Calculated properties

1. LiTaO3 (R3m): r2SCAN meta-GGA number of electrons in occupied 5d states per Ta atom 2.4, VBM-referenced center of mass of the occupied Ta 5d partial DOS -3.95 eV, number of electrons in occupied 2p states per O atom 5.0, VBM-referenced center of mass of the occupied O 2p partial DOS -2.54 eV
2. NaZn(OH)3·3H2O (P-1): r2SCAN+rVV10 nearest-neighbour bond length d(O–H) 0.97 Å, nearest-neighbour bond length d(Zn–O) 1.95 Å, nearest-neighbour bond length d(Na–O) 2.29 Å
3. HfCo6Ga5 (Cmmm): r2SCAN meta-GGA number of electrons in occupied 5d states per Hf atom 3.2, centre of gravity of the occupied Hf 5d states with respect to the Fermi energy -3.21 eV, number of electrons in occupied 3d states per Co atom 8.0, centre of gravity of the occupied Co 3d states with respect to the Fermi energy -2.02 eV, number of electrons in occupied 4s states per Ga atom 1.1, centre of gravity of the occupied Ga 4s states with respect to the Fermi energy -7.69 eV
4. Fe2MnPd6 (C2/m): r2SCAN meta-GGA main component Vzz of the EFG tensor at Mn -2.68 ×10²¹ V/m², EFG asymmetry parameter η at the Mn site 0.19, Mn NQCC (absolute value) 21.4 MHz, maximum manganese nuclear quadrupole resonance (NQR) frequency 6.37 MHz, main component Vzz of the EFG tensor at Fe -0.96 ×10²¹ V/m², EFG asymmetry parameter η at the Fe site 0.70
5. NbMnSi (P-62m): r2SCAN meta-GGA L* value 77, CIE a* 0.00, CIELAB b* 3, chroma (C*ab) 3
6. Au2BaGa2Hf (P-6m2): r2SCAN meta-GGA number of electrons in occupied 5p states per Ba atom 6.0, centre of gravity of the occupied Ba 5p states with respect to the Fermi energy -14.05 eV, number of electrons in occupied 5d states per Hf atom 3.0, centre of gravity of the occupied Hf 5d states with respect to the Fermi energy -2.93 eV, number of electrons in occupied 5d states per Au atom 9.6, centre of gravity of the occupied Au 5d states with respect to the Fermi energy -5.36 eV
7. O6Sn2Ti (P42/mnm): r2SCAN meta-GGA CBM effective mass 1.10 mₑ
8. BiGeKO4 (P21/m): r2SCAN meta-GGA effective hole mass parallel to b 2.5 mₑ, mh* (2° from a) 2.7 mₑ, effective hole mass along a direction tilted 2° from the normal to the a–b plane 31 mₑ